Computed values

According to r2SCAN meta-GGA, Sn [I41/amd] (tI4 β-Sn-type structure, tension along [100] under uniaxial stress) (remark: past the peak, where the crystal may have given way) has a distance between the Sn-Sn neighbours that the load stretches most (at 5% tensile strain) of 3.222 Å.